gas-phase oxidative-addition pathway from CuCl + SiH2Cl2 to Cu(SiH2Cl)Cl2 | PW6B95-D3(BJ)//ωB97X-D3(BJ) (remark: the same calculation in ωB97M-V missed its lab check on activation energies) | H(TS) − H(separated reactants) at 298 K on the triplet (S = 1) surface: 229.0 kJ/mol
gas-phase reaction TaF5 + H2O → TaF4(OH) + HF | transition-state theory on PBE0-D3(BJ) (remark: not checked against measurements; the saddle lies below the separated products; the barrier from the reactants' complex may be much higher) | log10 of the effective first-order rate constant in s⁻¹ for 100 Pa of coreactant at 200 °C: 2.3 | log10 of the effective first-order rate constant in s⁻¹ for 100 Pa of coreactant at 300 °C: 2.4 | log10 of the effective first-order rate constant in s⁻¹ for 100 Pa of coreactant at 400 °C: 2.5
carbon-doped oxide (SiCOH) with two CH3 for every three Si (amorphous Si27C18O45H54 model), one Xe atom, site of lowest insertion energy in one supercell, nearest atom of the unperturbed glass 3.21 Å from its center, tightest contact Xe–H 3.30 Å | r2SCAN+rVV10 (remark: not checked against measurements; the glass is a bond-switching model) | solution energy (relative to the free gas, negative if bound): -0.29 eV | solution-energy zero-point correction ΔE_ZPE: 0.01 eV
AlMe2Cl adsorbed on hydroxylated anatase TiO2(001), with 4.7 terminal OH per nm², associative (non-dissociative) adsorption at 0.78 nm⁻² | RPBE-D3//r2SCAN+rVV10 (remark: not checked against measurements; the real surface's reconstruction is left out; at best metastable, as a reacted form is lower in r2SCAN+rVV10) | adsorption energy relative to half a free dimethylaluminium chloride molecule, [AlMe2Cl]2: -0.87 eV
Si2Cl6 adsorbed on hydroxylated monoclinic HfO2(-111), with 2.3 terminal OH and 2.3 bridging OH per nm², coverage 0.76 per nm², intact | RPBE-D3//r2SCAN+rVV10 (remark: not checked against measurements; partly dissociated, with a bond stretched by over 18%; at best metastable, as a reacted form is lower in r2SCAN+rVV10) | adsorbate binding energy E_b (more negative = stronger binding): -1.10 eV
single Mo adatom on Cu(100) with Mn in a quarter of its top layer | transition-state theory on r2SCAN+rVV10 (remark: not checked against measurements; functionals disagree on its spin; the added element's arrangement is assumed; the prefactor is assumed, and may be tenfold off) | rate per path of the adatom exchange mechanism with a surface-layer atom at 25 °C: 0.082 s⁻¹ | rate per path of the adatom exchange mechanism with a surface-layer atom at 100 °C: 63 s⁻¹ | rate per path of the adatom exchange mechanism with a surface-layer atom at 250 °C: 130000 s⁻¹ | rate per path of the adatom exchange mechanism with a surface-layer atom at 400 °C: 1e+07 s⁻¹
AlN(10-10), with one OH on each top Al and one H on each top N, after adsorbing 2.2 HF per nm², periodic surface cell, 0.93 nm² in area | r2SCAN+rVV10 (remark: a rebuilt layer, which a real surface needn't reach; from a provisional projection; the starting surface has a lower form) | mean ICOHP for F-Al pairs where the added F binds to 1 Al: -6.64 eV | average F–Al ICOBI of added F atoms coordinated to 1 Al: 0.51
θ-Al2O3 (C2/m), vacancy of O, charge +1, spin 1/2, on the O site with 3 Al at a mean 1.83 Å, about Cs symmetry, nucleus: Al with 5 O at 1.84 to 1.97 Å, 3.43 Å from the atom with the most spin, mean of 2 alike | r2SCAN on HSE06 geometries (remark: this charge is never the stable one; the isotropic part lacks core polarization) | a_iso(²⁷Al): 45.4 MHz | axial hyperfine coupling constant b of ²⁷Al with A∥ = a + 2b: 5.79 MHz
GaAs (F-43m), ordered alloy with Zn on 1 of 8 Ga sites, neutral Ga7ZnAs8 cell of symmetry F-43m, in shear on (111) along [11-2], other stresses relaxed | r²SCAN | strain normal to the shear plane at 21% shear strain: -0.3 % | strain normal to the shear plane at 24.5% shear strain: -0.5 % | strain normal to the shear plane at 28% shear strain: -0.6 % | strain normal to the shear plane at 31.5% shear strain: -0.7 % | strain normal to the shear plane at 35% shear strain: -0.9 % | strain normal to the shear plane at 38.5% shear strain: -1.2 %
clean TiN(100) surface, (1-ethyl-1,4-cyclohexadiene)(ethylbenzene)ruthenium adsorbed on a full inhibitor layer of ethanol (bound by EtOH → C2H5O* + ½ H2; 6.7 per nm²), less one molecule per cell,, in-plane cell area 1.78 nm², pressure of the gas 10 Pa | transition-state theory on r2SCAN+rVV10 (remark: not checked against measurements; its electronic state is in doubt; with estimated vibrations) | log10 of the equilibrium fractional coverage of the molecular (non-dissociated) precursor state at 250 °C, ignoring its reactions: -8.6
step in which adsorbed WO2Cl2 and adsorbed B react to give adsorbed WO2Cl and adsorbed BCl on W(110) | rev-vdW-DF2 | TS W···Cl distance (bond cleavage): 2.96 Å | TS Cl···B distance (bond formation): 2.28 Å | abs(ν_imag) at the TS, rigid slab: 205 cm⁻¹ | net Bader charge of the adsorbate at the transition state: -1.97 e | ZPE correction to the forward barrier: -0.01 eV
the aqueous cleavage of the Al-O bond of [AlF2(H2O)3-OH2]⁺ by water, 3 further explicit waters, in pure water, water exchange | ωB97M-V/SMD//B3LYP-D4 (remark: this method missed its lab check; ωB97M-V's barriers on metals are below measured ones) | effective activation Gibbs energy at 25 °C (maximum rise above the lowest preceding minimum, reactants included): 32.0 kJ/mol | log10 of the per-bond transition state theory rate in s⁻¹ at 25 °C in pure H2O: 7.2
AuCu3-type Sn3Y | r2SCAN + SOC (remark: not checked against measurements) | ballistic conductance per unit area across the (001) plane: 0.798 ×10¹⁵ S/m² | ballistic conductance per unit area across the (110) plane: 0.772 ×10¹⁵ S/m² | ballistic conductance per unit area across the (111) plane: 0.764 ×10¹⁵ S/m² | average Sharvin conductance per unit area over all plane orientations: 0.783 ×10¹⁵ S/m²
gas-phase dissociative electron attachment e⁻ + BCl2(NHtBu) → BCl(NHtBu)⁻ + Cl | r2SCAN-D4//ωB97X-D3(BJ) (remark: not checked against measurements) | 0 K thermochemical limit for the reaction: 4.50 eV
OH-terminated SiO2(101) (α-cristobalite, single silanols, 4.9 OH nm⁻²), etch step (*O)3TiF + HF(g) + H2O(g) → (*O)2TiF2···*OH + H2O(g) (HF adding across the Ti-O back bond, with H2O as the proton's relay; Ti in place of the reacting Si atom), simulation box with 1.63 nm² in-plane area | HSE06-D3(BJ)//r2SCAN+rVV10 (remark: not checked against measurements) | overall reaction energy (isolated reactants to isolated products): -0.54 eV | ΔE_rxn (separated reactants → separated products, best site found): -0.81 eV | energy change on forming the adsorbed products from the separated reactants: -1.32 eV
mono-Br-terminated Si(100)-(2×1) (one Br bonded to each dimer atom), etch step (*Si)SiBr3 → *SiBr + SiBr2(g) (SiBr2 leaving; once the site has reacted with 2 HBr), periodic surface cell, 1.18 nm² in area | HSE06-D3(BJ)//r2SCAN+rVV10 with a ωB97M-V cluster correction (remark: not checked against measurements; includes the strain of a crowded layer) | ΔE to the adsorbed final state, prior to desorption: 0.03 eV
aluminum-doped tetragonal Hf0.5Zr0.5O2 (space group P42/nmc) with Al on 6.25% of its cation sites and compensating vacancies on 1.56% of its O sites, polar-phase (111) in-plane lattice, ε_∥ = +3%, this phase in its lowest-energy epitaxial orientation, single quasirandom Hf15Zr15Al2O63 supercell | r²SCAN (remark: the same calculation in r2SCAN+rVV10 missed its lab check; the tetragonal cell is distorted, and is tetragonal only on average) | tr(ε^S)/3 (static, relative): 36.9 | static ε^S_33 in the film frame, fourfold axis at ~55° to the film normal: 29.9 | smallest principal component of the clamped static dielectric tensor: 18.9 | median principal value of the static relative permittivity tensor, constant strain: 35.6 | highest principal component of the static clamped-strain permittivity: 56.1
substitutional N at the O site in low-density amorphous InGaZnO4 (ρ = 4.75 g/cm³), parent site O, CN = 3: Ga (1.83 Å), In (2.10 Å), In (2.21 Å) | r²SCAN (remark: a learned potential made the glass; not checked against measurements, and a related check on crystals missed; the RPA puts such levels lower in energy; one site in one model) | (-1/+1) level's depth below the conduction band minimum: 0.85 eV
first transition state in the aqueous cleavage of the Si-O bond of Si(OH)2(O⁻)-OSiH3 (a cluster model of SiO2 in an alkali) by HF, 3 further explicit waters, etchant at 1 mol/L, associative path; at this point: Si-F forms | ωB97M-V/SMD//B3LYP-D4 | Si–O(leaving group) Wiberg bond index: 0.62 | IAO partial charge of the central Si: 1.90 e | IAO partial charge of the leaving oxygen atom: -1.04 e | Si-F Wiberg bond order (forming bond): 0.23
gaseous TiClI, name: chloroiodotitanium | r2SCAN-D4//ωB97X-D3(BJ) (remark: not checked against measurements; probably a little low, as the bonds to iodine come out too short) | vertical electron affinity: 1.41 eV
Hf2Rh (Fd-3m), r2SCAN structure | LAK | ρλ at constant λ: 22.3 ×10⁻¹⁶ Ω m²
reaction AlH2(acac)* → AlH2* + acac* on Al-terminated θ-CuAl2(001), acac: acetylacetonate | RPBE//rev-vdW-DF2 (remark: the surface itself rearranges; DFT didn't follow the whole path) | transition-state energy relative to the adsorbed reactant: 0.83 eV
regular Si-N bond near the interface of Si2N2O on Si(001), 2.2 Å into the amorphous Si2N2O from interface 1, total charge 0, reaction: Si-N + HF → Si-F + H-N | r2SCAN + transition-state theory with a kT/h prefactor (remark: one path at one site in one model; the bonds that change differ from those named; may include a change elsewhere in the stack; more than one step, with one saddle converged; not checked against measurements) | decadic logarithm of the forward rate constant in 1/s, corrected for zero-point energy, at 125 °C: 6.4 | decadic logarithm of the forward rate constant in 1/s, corrected for zero-point energy, at 400 °C: 9.3 | zero-point-corrected log10 of the reverse reaction rate in s⁻¹ at 125 °C: -16.8 | zero-point-corrected log10 of the reverse reaction rate in s⁻¹ at 400 °C: -4.4
NW2 (I41/amd) | r²SCAN (remark: the lattice has imaginary phonons at 295 K in one or more functionals) | a-axis lattice constant: 4.288 Å | c-axis lattice parameter: 7.858 Å
elementary step CF3CHO* + * → CF3CO* + H* on Ir(211) | rev-vdW-DF2 (remark: not checked against measurements) | reaction energy E_rxn, non-interacting separate adsorbates: -0.56 eV
β-Ga2O3, Cu(Ga) defect, charge +1, spin 3/2, on the Ga site with 6 O at a mean 2.00 Å, about Cs symmetry, nucleus: O with 3 Ga at 1.89 to 2.04 Å, 3.24 Å from the atom with the most spin | DD-PBE0 on HSE06 geometries | isotropic ¹⁷O HFCC: -21.6 MHz | axial component of the ¹⁷O hyperfine tensor, (A∥ − A_iso)/2: -19.3 MHz | ¹⁷O nuclear quadrupole coupling e²Qq/h: -1.74 MHz | N↑ − N↓ in the atom's Voronoi cell: 0.344 electrons
gaseous GaEtCl2, name: dichloro(ethyl)gallium | r2SCAN-D4//ωB97X-D3(BJ) (remark: not checked against measurements) | adiabatic ionisation energy: 9.43 eV | adiabatic electron affinity (AEA): 1.25 eV | anion VDE: 2.35 eV
wurtzite ZnO (P63mc), Fe on Zn's site, in its lowest form at each charge | HSE (remark: a charge isn't stable at this strain; not checked against measurements) | (+1/0) charge transition level above the VBM at +1.5% hydrostatic volume change: 2.503 eV | Fermi level above E_V at which the stable charge state changes between +1 and 0, with +2% biaxial strain in the (001) plane: 2.527 eV
the gas-phase dissociation CH3CHF → C2H3F + H, parent molecule: 1-fluoroethyl radical | r2SCAN-D4//ωB97X-D3(BJ) (remark: not checked against measurements) | bond dissociation energy (BDE) at 0 K: 1.73 eV
Mn→Al substitution (Mn in place of Al) at the Σ3 (111)[1-10] symmetric tilt GB in CsCl-structure RhAl, 1 solute atom per 0.61 nm² | RPBE (remark: not checked against measurements; the fracture surfaces are metastable) | solute-induced change in the work of separation per solute atom in the Rice-Wang model, lowest-energy site on either fracture surface (negative = embrittling): -0.05 eV
[Au(CH2N5)(H2O)](aq), linear, singlet, ligand bound by 1 ring N; ligand, in any protonation state: 5-aminotetrazolate | ωB97M-V/SMD//B3LYP-D4 with no outer waters | partial charge on Au from IAO population analysis: 0.52 e | intrinsic atomic orbital charge on the 5-aminotetrazolate ligand: -0.70 e | sum of IAO atomic charges over the coordinated water molecule: 0.18 e | maximum hydrogen IAO charge: 0.453 e
the gas-phase dissociative electron attachment e⁻ + GaMe2(NSi2H6) → GaMe(NSi2H6) + CH3⁻ | ωB97M-V//ωB97X-D3(BJ) (remark: not checked against measurements) | 0 K thermochemical limit for the reaction: 3.22 eV